Calculated properties

## rock-salt ZrN (space group Fm-3m), dilute Pd solute
r2SCAN results
remark: it replaces Zr
heat of solution at saturation: 1.71 eV
change of volume: 2.8 Å³ per solute atom

## Heusler Co₂MnSi, dilute substitutional C impurity at the Si site (C_Si)
r2SCAN results
heat of solution at saturation: 3.42 eV
change of volume: -0.7 Å³ per solute atom